Simulation summary

amorphous InGaZnO4 of low density (5.24 g/cm³), O atom (neighbours Ga at 1.83 Å (which has 4 O), Ga at 1.86 Å (5 O), Zn at 1.95 Å (3 O)), defect-free, quenched sample 3, 1 eV broadening, energy scale calibrated to ZnO's measured peak
functional: r2SCAN with half a core hole
remark: not checked against measurements; a learned potential made the glass
peak cross-section of the O K-edge absorption (1st of 2 peaks): 1.32 Mb
peak cross-section of the O K-edge absorption (2nd of 2 peaks): 1.05 Mb